Computed values

Ti3Bi [C2], Bi_Ti^× defect (14-fold site), cell size N_atoms = 32; r²SCAN+D3(BJ); average DOS within approximately ±0.4 eV of the Fermi level: 0.923 states/eV per atom